According to RPBE//rev-vdW-DF2, the reaction SiHCl3* → SiHCl2* + Cl* on Ni/Si-terminated NiSi(111) (remark: a lower path, on which other bonds change too, may exist) has a transition-state level on the energy profile, with the gas-phase reactant as zero of 1.11 eV.